Simulation summary

Within WC, the tetragonal TiVO<sub>4</sub>(100) surface (P-42<sub>1</sub>m) (9.1 Å slab) (remark: doubtful: it includes the strain energy of another functional's geometry) is found to have a surface energy γ of 0.82 J/m².

Within PW91, Bi incorporated on the Hf sublattice (8-fold site) in orthorhombic Hf<sub>3</sub>TiO<sub>8</sub> (Fmm2) (1 out of 6) (remark: doubtful: the moment doesn't fit the electron count, so bands are partly filled on this k-mesh) is found to have a net spin magnetic moment per cell of 0.665 μB and a maximum local spin moment of 0.091 μB.